DFT results

Q: What does transition-state theory on ωB97M-V//r2SCAN+rVV10 with a CCSD(T) cluster correction give for the etch step (*Ge)(*Si)(*SiH)SiF + HF(g) → (*Si)(*SiH)SiF2 + *GeH (HF breaking the Si-Ge back bond; Ge in place of one of the site's Si neighbours) on dimer-reconstructed Si(100)-(2×1) surface with each dimer atom capped by one H (surface unit cell of 1.18 nm²) (remark: r2SCAN+rVV10 missed its lab check on barriers)?
A: The log10 of the rate per vacant site in s⁻¹ for barrier crossing from the gas phase, 1 Torr and 25 °C is -20.6, the log10 of the rate per vacant site in s⁻¹ for barrier crossing from the gas phase, 1 Torr and 250 °C is -10.5, the log10 of the rate per vacant site in s⁻¹ for barrier crossing from the gas phase, 1 Torr and 600 °C is -5.0, the base-10 logarithm of the forward rate constant in s⁻¹ at 25 °C, with the adsorbed state as the initial state is -16.1, the base-10 logarithm of the forward rate constant in s⁻¹ at 250 °C, with the adsorbed state as the initial state is -3.9 and the base-10 logarithm of the forward rate constant in s⁻¹ at 600 °C, with the adsorbed state as the initial state is 2.5.